Computed values

a 6-atom Ti cluster on bare Si(100), with buckled dimers (p(2×2)), lowest form found, unreacted with the surface | r²SCAN+rVV10 (remark: this method missed its lab check; an atom lies within the surface; a larger cell may hold a lower, longer shape; rests on an intact structure that is metastable against reacting with the surface; the program warned about an electronic state; the flat form isn't level) | Eb/n relative to isolated adatoms (positive = attractive) -0.15 eV | reaction energy for cluster(N) → cluster(N−1) + isolated adatom, all adsorbed -0.15 eV | E_form per atom (vs. bulk metal) -0.06 eV | energy released per atom on forming the adsorbed cluster from free gas-phase atoms (positive if exothermic) 4.94 eV | energy required to break up into separate 4- and 2-atom clusters on the surface 0.40 eV | energy required to break up into separate 3- and 3-atom clusters on the surface 0.92 eV
4-atom Au cluster on θ-TaN(0001) with a full layer of NH in the sites of the next N, most favorable adsorption geometry found, cluster unreacted with the surface | r²SCAN+rVV10 (remark: this method missed its lab check; a larger cell may hold a lower, longer shape; the program warned about an electronic state; the slab's magnetism may be an artefact; an idealized termination) | Eb/n relative to isolated adatoms (positive = attractive) 0.96 eV | reaction energy for cluster(N) → cluster(N−1) + isolated adatom, all adsorbed 1.25 eV | E_form per atom (vs. bulk metal) 1.54 eV | energy released per atom on forming the adsorbed cluster from free gas-phase atoms (positive if exothermic) 2.27 eV | energy required to break up into separate 2- and 2-atom clusters on the surface 1.29 eV
2-atom Ti cluster on TiN(111) capped by 1 ML O occupying the N sites of the following layer, most favorable adsorption geometry found, cluster unreacted with the surface | RPBE (remark: the same calculation in r2SCAN+rVV10 missed its lab check; an idealized termination) | Eb/n relative to isolated adatoms (positive = attractive) -0.54 eV | reaction energy for cluster(N) → cluster(N−1) + isolated adatom, all adsorbed -1.09 eV | E_form per atom (vs. bulk metal) 0.22 eV | energy released per atom on forming the adsorbed cluster from free gas-phase atoms (positive if exothermic) 4.59 eV
5-atom Ag cluster on Ru(0001), with a full layer of H in fcc hollows, most favorable adsorption geometry found, cluster unreacted with the surface | DFT-PBEsol (remark: the same calculation in r2SCAN+rVV10 missed its lab check) | Eb/n relative to isolated adatoms (positive = attractive) 0.41 eV | reaction energy for cluster(N) → cluster(N−1) + isolated adatom, all adsorbed 0.44 eV | E_form per atom (vs. bulk metal) 0.71 eV | energy released per atom on forming the adsorbed cluster from free gas-phase atoms (positive if exothermic) 2.38 eV | energy required to break up into separate 3- and 2-atom clusters on the surface 0.82 eV
a 6-atom Al cluster on bare GaN(10-10), lowest form found, unreacted with the surface | DFT-PBEsol (remark: the same calculation in r2SCAN+rVV10 missed its lab check; a larger cell may hold a lower, longer shape; the flat form isn't level) | Eb/n relative to isolated adatoms (positive = attractive) 0.78 eV | reaction energy for cluster(N) → cluster(N−1) + isolated adatom, all adsorbed 0.95 eV | E_form per atom (vs. bulk metal) 0.07 eV | energy released per atom on forming the adsorbed cluster from free gas-phase atoms (positive if exothermic) 3.74 eV | energy required to break up into separate 4- and 2-atom clusters on the surface 1.15 eV | energy required to break up into separate 3- and 3-atom clusters on the surface 1.56 eV
2-atom Ti cluster on the bare TaC(100) surface, most favorable adsorption geometry found, cluster unreacted with the surface | DFT-PBEsol (remark: the same calculation in r2SCAN+rVV10 missed its lab check) | Eb/n relative to isolated adatoms (positive = attractive) 0.56 eV | reaction energy for cluster(N) → cluster(N−1) + isolated adatom, all adsorbed 1.12 eV | E_form per atom (vs. bulk metal) 0.94 eV | energy released per atom on forming the adsorbed cluster from free gas-phase atoms (positive if exothermic) 4.89 eV
5-atom W cluster on the bare ZrN(100) surface, most favorable adsorption geometry found, cluster unreacted with the surface | RPBE (remark: the same calculation in r2SCAN+rVV10 missed its lab check; the program warned about an electronic state) | Eb/n relative to isolated adatoms (positive = attractive) 1.96 eV | reaction energy for cluster(N) → cluster(N−1) + isolated adatom, all adsorbed 2.74 eV | E_form per atom (vs. bulk metal) 2.16 eV | energy released per atom on forming the adsorbed cluster from free gas-phase atoms (positive if exothermic) 5.49 eV | energy required to break up into separate 3- and 2-atom clusters on the surface 3.94 eV
cluster of 2 In atoms on Cu(100), most favorable adsorption geometry found, cluster unreacted with the surface | RPBE (remark: the same calculation in r2SCAN+rVV10 missed its lab check) | Eb/n relative to isolated adatoms (positive = attractive) 0.00 eV | reaction energy for cluster(N) → cluster(N−1) + isolated adatom, all adsorbed -0.01 eV | energy released per atom on forming the adsorbed cluster from free gas-phase atoms (positive if exothermic) 2.29 eV
clean α-MoO3(010) surface with an adsorbed Cu_2 cluster, most favorable adsorption geometry found, cluster unreacted with the surface | r²SCAN+rVV10 (remark: this method missed its lab check; may include a change of the surface itself; the program warned about an electronic state) | Eb/n relative to isolated adatoms (positive = attractive) 0.12 eV | reaction energy for cluster(N) → cluster(N−1) + isolated adatom, all adsorbed 0.24 eV
a 6-atom Au cluster on hydroxylated α-Al2O3(0001), with 15.3 bridging OH per nm², lowest form found, unreacted with the surface | rev-vdW-DF2 (remark: the same calculation in r2SCAN+rVV10 missed its lab check; a larger cell may hold a lower, longer shape; the flat form isn't level) | Eb/n relative to isolated adatoms (positive = attractive) 1.39 eV | reaction energy for cluster(N) → cluster(N−1) + isolated adatom, all adsorbed 2.13 eV | E_form per atom (vs. bulk metal) 1.17 eV | energy released per atom on forming the adsorbed cluster from free gas-phase atoms (positive if exothermic) 2.20 eV | energy required to break up into separate 4- and 2-atom clusters on the surface 0.93 eV | energy required to break up into separate 3- and 3-atom clusters on the surface 2.46 eV
5-atom nickel cluster supported on bare β-Mo2N(001), most favorable adsorption geometry found, cluster unreacted with the surface | DFT-PBEsol (remark: the same calculation in r2SCAN+rVV10 missed its lab check; the flat form isn't level) | Eb/n relative to isolated adatoms (positive = attractive) 0.09 eV | reaction energy for cluster(N) → cluster(N−1) + isolated adatom, all adsorbed -0.10 eV | E_form per atom (vs. bulk metal) 0.51 eV | energy released per atom on forming the adsorbed cluster from free gas-phase atoms (positive if exothermic) 4.95 eV
a 5-atom Ag cluster on α-cristobalite SiO2(101) with 4.9 F per nm², lowest form found, unreacted with the surface | DFT-PBEsol (remark: the same calculation in r2SCAN+rVV10 missed its lab check) | Eb/n relative to isolated adatoms (positive = attractive) 1.44 eV | reaction energy for cluster(N) → cluster(N−1) + isolated adatom, all adsorbed 1.82 eV | E_form per atom (vs. bulk metal) 1.60 eV | energy released per atom on forming the adsorbed cluster from free gas-phase atoms (positive if exothermic) 1.49 eV | energy required to break up into separate 3- and 2-atom clusters on the surface 2.10 eV
2-atom Co cluster on bare NiSi(010), in the setting Pnma, whose b is the shortest axis, minimum-energy geometry found, adsorbate–surface reaction allowed | RPBE (remark: the same calculation in r2SCAN+rVV10 missed its lab check; may include a change of the surface itself; it reacts with the surface, and a lower structure may well be missing; the thin slab distorts; the surface is metastable, as it has a lower form) | Eb/n relative to isolated adatoms (positive = attractive) -0.01 eV | E_form per atom (vs. bulk metal) -0.26 eV | energy released per atom on forming the adsorbed cluster from free gas-phase atoms (positive if exothermic) 4.61 eV
a 6-atom Ir cluster on monolayer MoS2, lowest form found, unreacted with the surface | DFT-PBEsol (remark: the same calculation in r2SCAN+rVV10 missed its lab check) | Eb/n relative to isolated adatoms (positive = attractive) 1.51 eV | E_form per atom (vs. bulk metal) 2.78 eV | energy released per atom on forming the adsorbed cluster from free gas-phase atoms (positive if exothermic) 5.59 eV
a 2-atom Au cluster on monolayer h-BN, lowest form found, unreacted with the surface | rev-vdW-DF2 (remark: the same calculation in r2SCAN+rVV10 missed its lab check) | Eb/n relative to isolated adatoms (positive = attractive) 1.28 eV | reaction energy for cluster(N) → cluster(N−1) + isolated adatom, all adsorbed 2.55 eV | E_form per atom (vs. bulk metal) 1.71 eV | energy released per atom on forming the adsorbed cluster from free gas-phase atoms (positive if exothermic) 1.66 eV
3-atom Cu cluster on hydroxylated monoclinic HfO2(-111), with 2.3 terminal OH and 2.3 bridging OH per nm², most favorable adsorption geometry found, cluster unreacted with the surface | DFT-PBEsol (remark: the same calculation in r2SCAN+rVV10 missed its lab check) | Eb/n relative to isolated adatoms (positive = attractive) 1.13 eV | reaction energy for cluster(N) → cluster(N−1) + isolated adatom, all adsorbed 1.05 eV | E_form per atom (vs. bulk metal) 1.73 eV | energy released per atom on forming the adsorbed cluster from free gas-phase atoms (positive if exothermic) 2.34 eV
cluster of 5 Co atoms on Rh(111), most favorable adsorption geometry found, cluster unreacted with the surface | RPBE (remark: the same calculation in r2SCAN+rVV10 missed its lab check) | Eb/n relative to isolated adatoms (positive = attractive) 0.52 eV | E_form per atom (vs. bulk metal) 0.64 eV | energy released per atom on forming the adsorbed cluster from free gas-phase atoms (positive if exothermic) 3.71 eV | energy required to break up into separate 3- and 2-atom clusters on the surface 1.03 eV
3-atom W cluster on the bare MgO(100) surface, most favorable adsorption geometry found, cluster unreacted with the surface | rev-vdW-DF2 (remark: the same calculation in r2SCAN+rVV10 missed its lab check; a lower structure may have been missed; the flat form isn't level) | Eb/n relative to isolated adatoms (positive = attractive) 2.80 eV | reaction energy for cluster(N) → cluster(N−1) + isolated adatom, all adsorbed 4.16 eV | E_form per atom (vs. bulk metal) 4.26 eV | energy released per atom on forming the adsorbed cluster from free gas-phase atoms (positive if exothermic) 4.47 eV
Bi_3 cluster on graphene, most favorable adsorption geometry found, cluster unreacted with the surface | rev-vdW-DF2 (remark: the same calculation in r2SCAN+rVV10 missed its lab check) | Eb/n relative to isolated adatoms (positive = attractive) 1.71 eV | reaction energy for cluster(N) → cluster(N−1) + isolated adatom, all adsorbed 2.22 eV | energy released per atom on forming the adsorbed cluster from free gas-phase atoms (positive if exothermic) 1.90 eV
Pt3 cluster adsorbed on monolayer WSe2, most favorable adsorption geometry found, cluster unreacted with the surface | rev-vdW-DF2 (remark: the same calculation in r2SCAN+rVV10 missed its lab check; the program warned about an electronic state) | Eb/n relative to isolated adatoms (positive = attractive) 0.77 eV | reaction energy for cluster(N) → cluster(N−1) + isolated adatom, all adsorbed 1.84 eV | E_form per atom (vs. bulk metal) 2.46 eV | energy released per atom on forming the adsorbed cluster from free gas-phase atoms (positive if exothermic) 3.44 eV
cluster of 4 Fe atoms on W(110), most favorable adsorption geometry found, cluster unreacted with the surface | r²SCAN+rVV10 (remark: this method missed its lab check) | Eb/n relative to isolated adatoms (positive = attractive) 0.20 eV | reaction energy for cluster(N) → cluster(N−1) + isolated adatom, all adsorbed 0.28 eV | E_form per atom (vs. bulk metal) 0.18 eV | energy released per atom on forming the adsorbed cluster from free gas-phase atoms (positive if exothermic) 4.70 eV | energy required to break up into separate 2- and 2-atom clusters on the surface 0.37 eV
Rh_3/TiO2(110) (rutile, clean surface), most favorable adsorption geometry found, cluster unreacted with the surface | DFT-PBEsol (remark: the same calculation in r2SCAN+rVV10 missed its lab check; depends on the slab's thickness) | Eb/n relative to isolated adatoms (positive = attractive) 0.88 eV | reaction energy for cluster(N) → cluster(N−1) + isolated adatom, all adsorbed 0.98 eV | E_form per atom (vs. bulk metal) 2.60 eV | energy released per atom on forming the adsorbed cluster from free gas-phase atoms (positive if exothermic) 4.07 eV
5-atom Mo cluster on the bare AlN(10-10) surface, most favorable adsorption geometry found, cluster unreacted with the surface | rev-vdW-DF2 (remark: the same calculation in r2SCAN+rVV10 missed its lab check; a larger cell may hold a lower, longer shape) | Eb/n relative to isolated adatoms (positive = attractive) 2.01 eV | reaction energy for cluster(N) → cluster(N−1) + isolated adatom, all adsorbed 2.83 eV | E_form per atom (vs. bulk metal) 1.99 eV | energy released per atom on forming the adsorbed cluster from free gas-phase atoms (positive if exothermic) 4.77 eV | energy required to break up into separate 3- and 2-atom clusters on the surface 2.20 eV
Ti_3 cluster on the bare WC(0001) surface with W as the outermost layer, most favorable adsorption geometry found, cluster unreacted with the surface | r²SCAN+rVV10 (remark: this method missed its lab check) | Eb/n relative to isolated adatoms (positive = attractive) 0.06 eV | reaction energy for cluster(N) → cluster(N−1) + isolated adatom, all adsorbed 0.20 eV | E_form per atom (vs. bulk metal) 0.12 eV | energy released per atom on forming the adsorbed cluster from free gas-phase atoms (positive if exothermic) 4.75 eV
a 4-atom Ta cluster on monolayer WS2, lowest form found, unreacted with the surface | DFT-PBEsol (remark: the same calculation in r2SCAN+rVV10 missed its lab check; rests on an intact structure that is metastable against reacting with the surface) | Eb/n relative to isolated adatoms (positive = attractive) 3.06 eV | reaction energy for cluster(N) → cluster(N−1) + isolated adatom, all adsorbed 4.23 eV | E_form per atom (vs. bulk metal) 3.09 eV | energy released per atom on forming the adsorbed cluster from free gas-phase atoms (positive if exothermic) 5.84 eV